First-principles data

crystal, system, theory, remark, "CTL standard deviation across sites, (0/-1), relative to E_VBM [eV]"
glassy Si–O (33.3 at.% Si and 66.7 at.% O), La-for-Si substitution (LaSi), HSE, this method failed its lab check; a learned potential made the glass; HSE06 spreads holes too much in silica, 0.33
amorphous La2O3, interstitial F, HSE, this method failed its lab check; a learned potential made the glass, 0.23